DFT results

formula & symmetry & case & functional & remark & result \\
\hline
Ag3Cu4In3Sn2 & R3m, No. 160 & - & HSE06 & - & density of states within about 0.4 eV of the Fermi level 0.284 states/eV per atom \\
BC3Co2 & Fmmm, No. 69 & - & r2SCAN & - & density of states within about 0.4 eV of the Fermi level 0.431 states/eV per atom \\
Cu2FePd & I-4m2, No. 119 & magnetic configuration: parallel & PBEsol & - & density of states within about 0.4 eV of the Fermi level 0.802 states/eV per atom; spin polarisation near the Fermi level -62.63 %; largest spin moment on one atom 2.897 μB \\
Co5NiSn6 & Cmmm, No. 65 & - & SOGGA11 & - & density of states within about 0.4 eV of the Fermi level 0.794 states/eV per atom; spin polarisation near the Fermi level -26.90 %; largest spin moment on one atom 0.621 μB \\
MoAu5 & P2/m & -0.8% biaxial strain in the (001) plane & r2SCAN & - & density of states within about 0.4 eV of the Fermi level 0.491 states/eV per atom; largest spin moment on one atom 2.301 μB \\
Co2LaP & Cmmm, No. 65 & ferromagnetic & optB88-vdW & - & density of states within about 0.4 eV of the Fermi level 0.812 states/eV per atom; spin polarisation near the Fermi level 4.24 %; largest spin moment on one atom 0.169 μB \\
In7N4PSb2 & R3m, No. 160 & - & LDA & - & density of states within about 0.4 eV of the Fermi level 0.251 states/eV per atom \\
AlC3Hf4 & P6_3/mmc, No. 194 & -1% equibiaxial strain in (11-20) & MS-PBEl & - & density of states within about 0.4 eV of the Fermi level 0.214 states/eV per atom \\
Pd2In & Pnma & - & optPBE-vdW & - & density of states within about 0.4 eV of the Fermi level 0.400 states/eV per atom \\
Sn5Ge10Pb & P3m1 & -1% biaxial strain in the (0001) plane & optB88-vdW & - & density of states within about 0.4 eV of the Fermi level 0.125 states/eV per atom \\
ordered Mo0.25W0.75Te2 & P-1, No. 2 & - & HSE12s & - & density of states within about 0.4 eV of the Fermi level 0.165 states/eV per atom \\
CHf2N & I4_1/amd, No. 141 & - & revTPSS & - & density of states within about 0.4 eV of the Fermi level 0.211 states/eV per atom \\
VO & F-43m & - & WC & not the ground state & density of states within about 0.4 eV of the Fermi level 1.004 states/eV per atom; spin polarisation near the Fermi level 56.07 %; largest spin moment on one atom 1.530 μB \\
Pt5Ga3 & Pbam & -2% uniaxial strain along [001] & HSE06 & - & density of states within about 0.4 eV of the Fermi level 0.222 states/eV per atom; energy relative to the unstrained cell 2.721 meV/atom; uniaxial stress, positive in tension -2.848 GPa \\
FeCo2Ni9 & P4/mmm & at 8 GPa & HSE06 & doubtful: the cells may be in different spin or electronic states, so their differences needn't come from the stated change & density of states within about 0.4 eV of the Fermi level 0.261 states/eV per atom; spin polarisation near the Fermi level -17.77 %; largest spin moment on one atom 3.396 μB \\
Pt2Ta5V & P-4m2, No. 115 & ferromagnetic & PBEsol & - & density of states within about 0.4 eV of the Fermi level 1.028 states/eV per atom; spin polarisation near the Fermi level 4.56 %; largest spin moment on one atom 0.434 μB \\
Ag2Cu5 & C2/c & - & r2SCAN & - & density of states within about 0.4 eV of the Fermi level 0.290 states/eV per atom \\
GeSc6Se2Te3 & C2/m, No. 12 & - & HSE06 & - & density of states within about 0.4 eV of the Fermi level 0.396 states/eV per atom \\
Ni3PtS6 & R32, No. 155 & - & r2SCAN & - & density of states within about 0.4 eV of the Fermi level 0.560 states/eV per atom; energy relative to the R3 order 4.785 meV/atom \\
Ti3VO8 & Immm & -0.75% biaxial strain in the (100) plane & PBEsol & - & density of states within about 0.4 eV of the Fermi level 0.304 states/eV per atom; spin polarisation near the Fermi level 80.26 %; largest spin moment on one atom 0.837 μB; energy relative to the unstrained cell 1.541 meV/atom; mean in-plane stress, positive in tension -2.847 GPa \\
Co7La3Pd2 & R-3m, No. 166 & - & r2SCAN & - & density of states within about 0.4 eV of the Fermi level 0.791 states/eV per atom; spin polarisation near the Fermi level -52.90 %; largest spin moment on one atom 1.643 μB \\
CoIr7Pd4 & C2, No. 5 & - & PBEsol & - & density of states within about 0.4 eV of the Fermi level 1.180 states/eV per atom; spin polarisation near the Fermi level -0.80 %; largest spin moment on one atom 1.790 μB \\
FeMnTi2 & Fm-3m, No. 225 & - & LDA & - & density of states within about 0.4 eV of the Fermi level 0.836 states/eV per atom; spin polarisation near the Fermi level -9.21 %; largest spin moment on one atom 0.173 μB \\
NbS3SeW & P3m1, No. 156 & - & PBEsol & - & density of states within about 0.4 eV of the Fermi level 0.387 states/eV per atom \\
Ru3Ta8Zn & P4/mmm, No. 123 & - & PBEsol & - & density of states within about 0.4 eV of the Fermi level 0.742 states/eV per atom; shear modulus (Hill average) 59.62 GPa; Young's modulus (Hill average) 164.9 GPa; elastic constant C11 286.8 GPa; elastic constant C12 262.4 GPa; elastic constant C13 175.9 GPa \\
PdV6W & Cmmm, No. 65 & - & r²SCAN+rVV10 & - & density of states within about 0.4 eV of the Fermi level 0.843 states/eV per atom; energy relative to the I4/mmm order -28.41 meV/atom \\
Mo3Nb2Se10 & Cm, No. 8 & - & r²SCAN+rVV10 & - & density of states within about 0.4 eV of the Fermi level 0.282 states/eV per atom \\
Mo3ReS8 & Imm2, No. 44 & - & r²SCAN-L & - & density of states within about 0.4 eV of the Fermi level 0.273 states/eV per atom \\
Cu4In3Ni4Pd & P3m1, No. 156 & - & AM05 & - & density of states within about 0.4 eV of the Fermi level 0.550 states/eV per atom \\
Y3Cu4Ge4 & Immm & +3% uniaxial strain along [001], other dimensions held & PBEsol & doubtful: the average over energy may be far from the value at the Fermi level itself, and can even change the other way & density of states within about 0.4 eV of the Fermi level 0.235 states/eV per atom \\
InO7Ru2Y & Imma, No. 74 & - & PBEsol & not the ground state & density of states within about 0.4 eV of the Fermi level 0.652 states/eV per atom; spin polarisation near the Fermi level -26.83 %; largest spin moment on one atom 0.781 μB \\
CrO6Sn2 & P4_2/mnm, No. 136 & - & PBEsol & - & density of states within about 0.4 eV of the Fermi level 0.257 states/eV per atom; spin polarisation near the Fermi level 99.97 %; largest spin moment on one atom 1.971 μB \\